crystal; symmetry; functional; absorption of a small sphere in water (400 to 700 nm) [μm²/μm³]; absorption of a small sphere in water (700 to 1350 nm) [μm²/μm³]
tetragonal VFePt6; P4/mmm; r2SCAN; 8.7; 2.5